rocksalt LiF, +1% biaxial strain parallel to (111), zero out-of-plane strain by SCAN → strain energy per atom 0.397 meV/atom, mean in-plane stress σ∥ (positive = tensile) 1.988 GPa
cubic ZnSe, -2% uniaxial deformation along [111] by r²SCAN → strain energy per atom 2.865 meV/atom, applied uniaxial stress (σ > 0 for tension) -2.019 GPa
2H-Ag, uniaxial [1-100] strain of +3%, laterally clamped by EAM (force field) → strain energy per atom 6.827 meV/atom, applied uniaxial stress (σ > 0 for tension) 4.082 GPa
zincblende SiGe, -2.4% biaxial strain parallel to (001), zero out-of-plane strain by PET-OMat-S (machine-learned potential) → strain energy per atom 14.35 meV/atom, mean in-plane stress σ∥ (positive = tensile) -4.556 GPa
T2-MgAl2C2, +1.6% biaxial strain parallel to (11-20), zero out-of-plane strain by PBE+D3(BJ) → strain energy per atom 5.624 meV/atom, mean in-plane stress σ∥ (positive = tensile) 5.095 GPa
Ga-I, -0.5% uniaxial deformation along [100] by GGA-PBEsol (remark: doubtful: the k-mesh, or the interpolation on it, may be too coarse) → strain energy per atom 0.104 meV/atom, applied uniaxial stress (σ > 0 for tension) -0.167 GPa
Cd2SSe (P-4m2), -1.6% (001) biaxial strain by Stillinger-Weber (force field) → strain energy per atom 4.554 meV/atom, mean in-plane stress σ∥ (positive = tensile) -1.770 GPa
MgZnSe2 (R-3m), +1.12% [11-20]/[0001] shear strain by r²SCAN → strain energy per atom 0.260 meV/atom, shearing stress (τ) 0.366 GPa
shandite-type Ni3Sn2S2 (R-3m), -2.4% uniaxial strain along [0001] by MACE-MPA-0 (machine-learned potential) → strain energy per atom 3.390 meV/atom, applied uniaxial stress (σ > 0 for tension) -2.812 GPa
beta-cristobalite SiO2 (I-42d), -4.5% (110) biaxial strain by non-SCC DFTB (tight binding) → strain energy per atom 18.45 meV/atom, mean in-plane stress σ∥ (positive = tensile) -4.883 GPa
zinc-blende InP (F-43m), +2% biaxial strain in the (111) plane, other dimensions held by GGA-PBEsol → strain energy per atom 9.725 meV/atom, mean in-plane stress σ∥ (positive = tensile) 2.955 GPa
PbTiO3 (P4mm), +2% (001) biaxial strain by PET-OMAD-S (machine-learned potential) → strain energy per atom 4.666 meV/atom, mean in-plane stress σ∥ (positive = tensile) 3.299 GPa